Computed values

hybrid DFT (HSE06) gives AuIn2 (Fm-3m) (+0.75% uniaxial strain along [110]) a N(E) within ~0.2 eV of EF of 0.306 states/eV per atom, an average band velocity magnitude at EF of 13.81 10⁵ m/s, an energy relative to the unstrained structure of 0.320 meV per atom and a uniaxial stress (tension positive) of 0.403 GPa.
PET-OMat-S+D3(BJ) (machine-learned potential) predicts that InGa5ScSb7 (R3m) (remark: without LO-TO splitting) has a top zone-centre optical mode of 250 1/cm.
hybrid DFT (HSE06) gives SiGe5Sb8 (Cc) a calculated band gap of 0.00 eV.
PET-OMat-S (machine-learned potential) gives NiAlH6 (R-3) an incompressibility of 35 GPa.
PET-OMat-S (machine-learned potential) gives VTiSi (P4/nmm) an average volume per atom of 14.5 Å3/atom.
SevenNet-0 (machine-learned potential) gives Cd2ZnTe3 (P3m1) (+1% biaxial strain in the (0001) plane, other dimensions held) an energy relative to the unstrained structure of 1.666 meV per atom and an avg. in-plane stress (+ = tension) of 0.772 GPa.
vdW-DF3-opt2 predicts that BaSrNi2Si2 (P4mm) has an average volume per atom of 24.3 Å3/atom.
DFT (LDA) gives Hf2VRu (P4/mmm) (remark: not the ground state; doubtful) an average volume per atom of 16.3 Å3/atom.